Simulation summary

N substituting for O near the a-Al$_{2}$O$_{3}$/a-InGaZnO$_{4}$ interface, 2.5 Å from interface 1 on the amorphous InGaZnO$_{4}$ side by TASK (remark: one site in one model; a metastable level in HSE06; the glass itself may hold the carrier; includes a wider rearrangement of the stack; its depth differs with its charge; the same calculation in HSE06 missed its lab check) => ε(+4/+3) − E$_{VBM}$, a-InGaZnO$_{4}$ 1.95 eV
V_O with added S near the a-SiO$_{2}$/a-InGaZnO$_{4}$ interface (model 2), 0.4 Å from interface 1 on the amorphous SiO$_{2}$ side by TASK (remark: one site in one model; a metastable level in HSE06; the defect moves or rebonds away from this site; includes a wider rearrangement of the stack; the same calculation in HSE06 missed its lab check) => ε(+2/+1) − E$_{VBM}$, a-InGaZnO$_{4}$ 0.73 eV
W substituting for Ga near the a-HfO$_{2}$/a-InGaZnO$_{4}$ interface, 1.4 Å from interface 1 on the amorphous InGaZnO$_{4}$ side by TASK (remark: one site in one model; one charge is only metastable; the glass itself may hold the carrier; includes a wider rearrangement of the stack) => ε(+3/+2) − E$_{VBM}$, a-InGaZnO$_{4}$ 2.79 eV, ε(+2/+1) − E$_{VBM}$, a-InGaZnO$_{4}$ 3.31 eV, ε(+2/0) − E$_{VBM}$, a-InGaZnO$_{4}$ 3.13 eV